Calculations on monoclinic ordered Sr2.5Ca0.5Ag2Zn (#12) with SOGGA yield a density of states within about 0.4 eV of the Fermi energy of 0.750 states/eV per atom.
Calculations on orthorhombic intermetallic Ti6NbV2Zn3 (#65) with optB88-vdW yield a density of states within about 0.4 eV of the Fermi energy of 1.356 states/eV per atom.
With DFT (PBEsol), we obtain for cubic Ge3 Sb4 (#227) a density of states within about 0.4 eV of the Fermi energy of 0.674 states/eV per atom, an elastic tensor component C11 of 52.45 GPa, an elastic tensor component C12 of 53.23 GPa and an elastic tensor component C44 of -2.15 GPa.
With WC, we obtain for monoclinic intermetallic Ti4TaWAl6 (#12) a density of states within about 0.4 eV of the Fermi energy of 0.684 states/eV per atom.
Calculations on WCr5 (Cmmm) with r2SCAN meta-GGA (remark: doubtful: two programs disagree under PBEsol) yield a density of states within about 0.4 eV of the Fermi energy of 0.227 states/eV per atom.
Calculations on AgCuZn2 (Pmmn) (on the lattice of PdCuZn2) with HSE06 hybrid DFT yield a density of states within about 0.4 eV of the Fermi energy of 0.220 states/eV per atom.
Calculations on anti-CdI2-type Ta2C with r²SCAN+SOC yield a density of states within about 0.4 eV of the Fermi energy of 0.220 states/eV per atom.
Calculations on Ru4Ni2Al3Ga3 (I4/mmm) with r2SCAN meta-GGA yield a density of states within about 0.4 eV of the Fermi energy of 0.547 states/eV per atom, a G_VRH of 103.6 GPa, a Hill-averaged Young's modulus of 265.6 GPa, a largest normal-mode wavenumber at the simulation cell's Brillouin-zone center of 328.7 cm-1, an energy relative to the composition-weighted average of Ru2NiAl3 and Ru2NiGa3 in their P4/mmm forms of 0.147 meV atom⁻¹ and a ν_VRH of 0.282.